crystal	space group	case	theory	remark	strain perpendicular to the (0001) plane [%]
tellurium disulfide (TeS$_{2}$)	P$\bar{3}$m1, no. 164	(0001) in-plane biaxial strain of -1.5%	r2SCAN+D3(BJ)	doubtful	1.388
Hf2S	P63/mmc	+1.5% biaxial strain in the (0001) plane	r2SCAN	-	-0.919
yttrium orthoaluminate (YAlO$_{3}$)	R$\bar{3}$c, no. 167	(0001) in-plane biaxial strain of +2.4%	HSE06	-	-1.093
AlB$_{4}$N$_{3}$P$_{2}$	R3m, no. 160	(0001) in-plane biaxial strain of -1%	r2SCAN	-	0.249
BaSr2ZrAl2O9	P-3m1	-1% biaxial strain in the (0001) plane	r2SCAN	-	0.736
α-NaFeO2-type SrHfN$_{2}$	-	(0001) in-plane biaxial strain of +2%	r2SCAN	-	-0.808
MgHg$_{4}$S$_{4}$Se	R3m, no. 160	(0001) in-plane biaxial strain of +1.6%	r2SCAN	-	-1.486
BeZnS$_{2}$	R3m, no. 160	(0001) in-plane biaxial strain of +0.8%	r2SCAN	-	-0.396
ilmenite-type LN	-	(0001) in-plane biaxial strain of -0.5%	r2SCAN	-	0.143
Cd4HgSSe4	R3m	+1.6% biaxial strain in the (0001) plane	HSE06	-	-1.313
GeSi3	P3m1	+2.4% biaxial strain in the (0001) plane	r2SCAN	-	-0.606
NiMoO$_{3}$	R$\bar{3}$, no. 148	(0001) in-plane biaxial strain of -1%	r2SCAN	-	0.904
quartz-type germanium oxide	-	(0001) in-plane biaxial strain of -3%	r2SCAN	-	1.389
Ba3B2Ti3O12	P-62m	-0.8% biaxial strain in the (0001) plane	r2SCAN	-	0.637
rhombohedral Cd4SSeTe2	R3m	+1% equibiaxial strain in (0001)	HSE06	-	-0.782
Pt2Au3	R-3m	+2% biaxial strain in the (0001) plane	r2SCAN	-	-2.374